- monoclinic GaAl2Cd3Sb3Te3 in Cm, #8: HSE06 enthalpy of mixing ΔH_mix from the R3m end members CdAlSbTe and CdGaSbTe 0.686 meV/atom, harmonic mean of the directional hole effective masses 0.172 m_0
- Cd3AlGa2Sb3Te3 in Cm: rSCAN (remark: doubtful: it includes the strain energy of another functional's geometry) enthalpy of mixing ΔH_mix from the R3m end members CdAlSbTe and CdGaSbTe 0.963 meV/atom